With r2SCAN, we obtain for AlB2-type TiB2 (P6/mmm) (+2.4% biaxial strain in the (10-10) plane, other dimensions held) a frequency of the lowest Γ-point optical mode (negative values denote imaginary frequencies) of 471.3 cm^-1.
With LDA, we obtain for Li2CdSiSe4 (I-4, no. 82) an E_form of -0.80 eV/atom.
With r2SCAN+rVV10, we obtain for ZrTiSi2 (Amm2, no. 38) a calculated bandgap of 0.00 eV.
Calculations on AlGaTe3 (P21/m, no. 11) with LDA yield a frequency of the lowest Γ-point optical mode (negative values denote imaginary frequencies) of 18.10 cm^-1.